BeMg3Se2Te2 in Pmm2
functional: SevenNet-l3i5 (machine-learned potential)
compression modulus: 40 GPa

Nb2MoSiGe5 in C2
functional: GGA-PBEsol
compression modulus: 170 GPa

Lu2Re2C3 in C2/m
functional: SevenNet-l3i5 (machine-learned potential)
compression modulus: 162 GPa

W4Ru5Ag in C2/m
functional: PET-MAD-S 1.6 (machine-learned potential)
compression modulus: 272 GPa

NbMo4Co in F-43m, on the lattice of NbFe4Co
functional: PET-OMat-S (machine-learned potential)
compression modulus: 586 GPa

Y2Ni3 in Cmce
functional: GGA-PBEsol
compression modulus: 110 GPa

MgBeZn2O4 in I-42m
functional: GGA-PBEsol
compression modulus: 153 GPa

Sc4RhCu3 in P4/mmm
functional: GGA-PBEsol
compression modulus: 109 GPa

In6N4PAs in P3m1
functional: GGA-PBEsol
compression modulus: 95 GPa

Fe2CoPt3 in Cmmm
functional: EAM (force field)
compression modulus: 220 GPa

PbMnWO6 in P312, lattice parameters set to BaMnWO6 values
functional: GGA-PBEsol
compression modulus: 78 GPa

RbTlLi2Cd2Te4 in C222
functional: GGA-PBEsol
compression modulus: 24 GPa